Simulation summary

r2SCAN predicts that the Ba2 Sr2 Zn1(001) surface (I4/mmm) (film 13.4 angstroms in thickness) has a calculated band gap E<sub>g</sub> of 0.00 eV.